Simulation summary

DFT (LDA) gives BiSb3Se2Te4 (R3m) a ΔEf of -0.20 eV atom⁻¹.